| compound | space group | theory | static dielectric constant κ |
|---|---|---|---|
| tetragonal K<sub>2</sub>BrI | P4/mmm | DFT (PBEsol) | 6.3 |